First-principles data

Within PBEsol, the (100) surface of PdCu3 (I4/mmm) (3.7 Å film) (remark: doubtful: the k-mesh, or the interpolation on it, may be too coarse) is found to have an electronic DOS in a window of about ±0.2 eV centered on the Fermi energy of 0.485 states/eV per atom.